crystal & space group & system & functional & remark & result \\
\hline
HfO$_{4}$Zr & #7 & $\mathrm{W_{Hf}}$–$\mathrm{H_{i}}$ complex, polar orthorhombic phase, Hf and Zr in alternate (001) planes, charge -2, spin 1/2, about C1 symmetry, nucleus: Hf with 7 O at 2.03 to 2.31 Å, 3.83 Å from the atom with the most spin & DD-PBE0 on HSE06 geometries & hardly checked against measurements for such a metal; the isotropic part lacks core polarization & ¹⁷⁷Hf isotropic hyperfine parameter a$_{iso}$ 2.86 MHz; dipolar ¹⁷⁷Hf hyperfine coupling constant T (A∥ = a$_{iso}$ + 2T) 0.13 MHz \\
monoclinic Ga$_{2}$O$_{3}$ & - & $\mathrm{Ge_{Ga}}$–$\mathrm{Zn_{Ga}}$ complex, charge +1, spin 1/2, on the Ga site with 4 O at a mean 1.84 Å and the Ga site with 4 O at a mean 1.84 Å, about C1 symmetry, nucleus: Ga with 4 O at 1.82 to 1.87 Å, 3.23 Å from the atom with the most spin & hybrid DFT (HSE06) & the sign means little, as η is near 1 & C$_{Q}$(⁶⁹Ga) 19.2 MHz; η 0.94 \\